{"formula": "InY4S2", "sg": "P2_1/m, no. 11", "case": "neutral point defect S_i, 28 atoms/cell", "xc": "r²SCAN", "D(E) averaged from about 0.4 eV below to about 0.4 eV above EF [states/eV per atom]": 0.545}
{"formula": "SnCu4SiSe2Te4", "sg": "Cm, no. 8", "xc": "WC", "D(E) averaged from about 0.4 eV below to about 0.4 eV above EF [states/eV per atom]": 0.283}